First-principles data

The reaction HfCl4 → HfCl3* + Cl* at a full inhibitor layer of (dimethylamino)trimethylsilane (bound by SiMe3(NMe2) → SiC5H14N* + ½ H2; 2.0 per nm²) on W (110), bare (lateral cell area: 1.48 nm²) was studied in r2SCAN+rVV10 (remark: not checked against measurements; the inhibitors move aside, over an unknown barrier; the top may be a constrained point on the way into the layer), where its saddle-point energy relative to the isolated reactants equals -0.16 eV and its E_TS(inhibited) − E_TS(uninhibited), each at its best site equals 2.86 eV. The reaction [C4H7O2]* + Ru(tmm)(CO)3 → [C4H7O2]Ru(tmm)(CO)2* + CO (Ru(tmm)(CO)3 = tricarbonyl(trimethylenemethane)ruthenium) at a full inhibitor layer of butanoic acid (bound by nPrCOOH + NH2* → C4H7O2* + NH3; 4.3 per nm²) on a-Si3N4 surface bearing 4.3 NH2 groups and 4.3 NH groups per nm² (lateral cell area: 1.16 nm²) was studied in HSE06-D3(BJ)//r2SCAN+rVV10 (remark: not checked against measurements; its edge-sharing tetrahedra may be unusually reactive; one patch of a glass that a learned potential made; the slab has a lower form), where its saddle-point energy relative to the isolated reactants equals 1.82 eV, its barrier height measured from the adsorbed state equals 2.45 eV, its reaction energy from the separated reactants to the adsorbed products equals 1.74 eV and its reaction energy to the fully separated products, referenced to the separated reactants equals 1.53 eV. The reaction B-N + HF → B-F + H-N of one molecule with one B-N bond in H-containing amorphous SiBCN (8 at.% H, simulated as Si28B24N54C8H10) (averaged over 3 representative bonds) was studied in PBE0-D3(BJ) on r2SCAN+rVV10 geometries (remark: barely checked against measurements; the glass is a bond-switching model; this glass's gap and easiest reactions may be those of defects; probably about 0.2 eV too low, to judge by coupled cluster on molecules; many such bonds gave no path; at some sites the attacked bond doesn't fully break; at some sites a higher saddle may lie on the way), where its transition-state energy relative to the gas-phase molecule and pristine glass equals 0.83 eV and its E_a (from the molecule's lowest state next to the bond) equals 0.67 eV. Within rev-vdW-DF2//r2SCAN+rVV10, the reaction Ru(EtCp)2 → C14H17Ru* + H* (by C-H scission; Ru(EtCp)2 = bis(ethylcyclopentadienyl)ruthenium) at a full inhibitor layer of ethanol (bound by EtOH → C2H5O* + ½ H2; 5.9 per nm²), less one molecule per cell, on bare Mo(110) (1.54 nm² cell) (remark: not checked against measurements; the reference layer relaxed to a lower form) is found to have a saddle-point energy relative to the isolated reactants of 0.64 eV, a barrier height measured from the adsorbed state of 1.22 eV, an E_TS(inhibited) − E_TS(uninhibited), each at its best site of 3.34 eV and a reaction energy from the separated reactants to the adsorbed products of -0.52 eV. Within optB88-vdW//r2SCAN+rVV10, the reaction O-H* + Ru(tmm)(CO)3 → O-Ru(CO)3(tmm·H)* (Ru(tmm)(CO)3 = tricarbonyl(trimethylenemethane)ruthenium) at a full inhibitor layer of trimethoxy(phenyl)silane (bound by SiPh(OMe)3 + H* → SiC8H11O2* + CH4O; 2.1 per nm²) on amorphous SiO2 with 4.1 OH per 100 Å² of surface (lateral cell area: 1.45 nm²) (remark: not checked against measurements; one patch of a glass that a learned potential made; the slab has a lower form) is found to have a saddle-point energy relative to the isolated reactants of 0.86 eV, a barrier height measured from the adsorbed state of 1.71 eV, an E_TS(inhibited) − E_TS(uninhibited), each at its best site of 0.96 eV and a reaction energy from the separated reactants to the adsorbed products of -0.15 eV. The reaction O-[C6H11]* + MoO2Cl2 → O-MoOCl2(O[C6H11])* at a full inhibitor layer of 3-hexyne (bound by hexyne + H* → C6H11*; 2.5 per nm²) on amorphous HfO2 with 6.7 OH per nm² (1.19 nm² cell) was studied in optB88-vdW//r2SCAN+rVV10 (remark: not checked against measurements; from a constrained structure, not a true saddle; one patch of a glass that a learned potential made), where its saddle-point energy relative to the isolated reactants equals 0.92 eV and its barrier height measured from the adsorbed state equals 1.43 eV. The reaction O-H* + AlMe3 → O-AlMe2* + CH4 (AlMe3 = trimethylaluminium) at a full inhibitor layer of (dimethylamino)trimethylsilane (bound by SiMe3(NMe2) + H* → SiC3H9* + C2H7N; 2.7 per nm²) on amorphous Al2O3 with 7.2 OH per 100 Å² of surface (lateral cell area: 1.11 nm²) was studied in ωB97M-V//r2SCAN+rVV10 (remark: not checked against measurements; one patch of a glass that a learned potential made; the slab has a lower form), where its saddle-point energy relative to the isolated reactants equals -0.28 eV, its barrier height measured from the adsorbed state equals 0.76 eV, its E_TS(inhibited) − E_TS(uninhibited), each at its best site equals 1.06 eV, its reaction energy from the separated reactants to the adsorbed products equals -2.53 eV and its reaction energy to the fully separated products, referenced to the separated reactants equals -2.33 eV. The reaction Ru(tmm)(CO)3 → C7H5O3Ru* + H* (by C-H scission; Ru(tmm)(CO)3 = tricarbonyl(trimethylenemethane)ruthenium) at a full inhibitor layer of acetic acid (bound by AcOH → C2H3O2* + ½ H2; 6.8 per nm²) on Co (0001), bare (lateral cell area: 1.47 nm²) was studied in r2SCAN+rVV10 (remark: not checked against measurements; an unconfirmed saddle; the inhibitors move aside, over an unknown barrier), where its saddle-point energy relative to the isolated reactants equals 2.55 eV, its barrier height measured from the adsorbed state equals 2.88 eV and its E_TS(inhibited) − E_TS(uninhibited), each at its best site equals 4.94 eV. Within r2SCAN+rVV10, the reaction Si-H + H2S → Si-SH + H2 of one molecule with one Si-H bond in hydrogenated amorphous silicon nitride (SiN:H) with 20% H (modelled as Si44N62H26) (at one 1.48 Å bond picked as typical, with the attacked Si bonded to 2 H and 2 N, and the leaving H to 1 Si) (remark: barely checked against measurements; the glass is a bond-switching model; other bonds change too; probably about 0.2 eV too low, to judge by coupled cluster on molecules) is found to have a transition-state energy relative to the gas-phase molecule and pristine glass of 2.03 eV. The reaction HfCp(NMe2)3 → Hf(C5H5)(NMe2)2* + NMe2* (HfCp(NMe2)3 = (cyclopentadienyl)tris(dimethylamido)hafnium) at a full inhibitor layer of ethanol (bound by EtOH → C2H5O* + ½ H2; 4.7 per nm²), less one molecule per cell, on Cu (111), bare (lateral cell area: 1.48 nm²) was studied in optB88-vdW//r2SCAN+rVV10 (remark: not checked against measurements; an unconfirmed saddle; includes a rearrangement of the surface; the inhibitors move aside, over an unknown barrier), where its saddle-point energy relative to the isolated reactants equals -0.65 eV, its barrier height measured from the adsorbed state equals 0.38 eV and its E_TS(inhibited) − E_TS(uninhibited), each at its best site equals -0.25 eV. The reaction [C4H9O3P]H* + Mo(NtBu)2(NMe2)2 → [C4H9O3P]Mo(NtBu)2(NMe2)* + HNMe2 (Mo(NtBu)2(NMe2)2 = bis(tert-butylimido)bis(dimethylamido)molybdenum) at a full inhibitor layer of butylphosphonic acid (bound by BuPO3H2 → PC4H10O3* + ½ H2; 5.6 per nm²) on bare TiN(100) (1.78 nm² cell) was studied in r2SCAN+rVV10 (remark: not checked against measurements; from a constrained structure, not a true saddle), where its saddle-point energy relative to the isolated reactants equals 8.58 eV. Within r2SCAN on r2SCAN+rVV10 geometries, the reaction B-N + NH3 → B-NH2 + H-N of one molecule with one B-N bond in amorphous sp² network of BN (averaged over 3 representative bonds) (remark: barely checked against measurements; the glass is a bond-switching model; probably about 0.2 eV too low, to judge by coupled cluster on molecules; at some sites the attacked bond doesn't fully break) is found to have a transition-state energy relative to the gas-phase molecule and pristine glass of 2.08 eV. The reaction Ru(EtCp)(dmpd) → C14H19Ru* + H* (by C-H scission; Ru(EtCp)(dmpd) = (2,4-dimethylpentadienyl)(ethylcyclopentadienyl)ruthenium) at a full inhibitor layer of butylphosphonic acid (bound by BuPO3H2 → PC4H10O3* + ½ H2; 5.7 per nm²) on bare Ru(0001) (1.57 nm² cell) was studied in rev-vdW-DF2//r2SCAN+rVV10 (remark: not checked against measurements; a surface atom is drawn up, over an unknown barrier; from a constrained structure, not a true saddle; the reference layer relaxed to a lower form), where its saddle-point energy relative to the isolated reactants equals 7.35 eV, its barrier height measured from the adsorbed state equals 7.89 eV and its E_TS(inhibited) − E_TS(uninhibited), each at its best site equals 8.52 eV. The reaction [C4H9O3P]H* + HfCl4 → [C4H9O3P]HfCl3* + HCl at a full inhibitor layer of butylphosphonic acid (bound by BuPO3H2 + OH* → PC4H10O3* + H2O; 3.4 per nm²) on amorphous MoO3 with 4.1 OH per nm² (a model of molybdenum's native oxide) (1.46 nm² cell) was studied in ωB97M-V//r2SCAN+rVV10 (remark: not checked against measurements; from a constrained structure, not a true saddle; one patch of a glass that a learned potential made), where its saddle-point energy relative to the isolated reactants equals -1.17 eV. Within r2SCAN on r2SCAN+rVV10 geometries, the reaction Si-CH3 + H2 → Si-H + CH4 of one molecule with one Si-CH3 bond in hydrogenated amorphous silicon carbonitride (SiCN:H) with 39% H (modelled as Si36N22C28H54) (at one 1.87 Å bond picked as typical, with the attacked Si bonded to 2 N and 2 C, and the leaving C to 3 H and 1 Si at angles of 107°, 111° and 115° to the bond) (remark: barely checked against measurements; the glass is a bond-switching model; other bonds change too; probably about 0.2 eV too low, to judge by coupled cluster on molecules) is found to have a transition-state energy relative to the gas-phase molecule and pristine glass of 2.90 eV and an E_a (from the molecule's lowest state next to the bond) of 2.90 eV.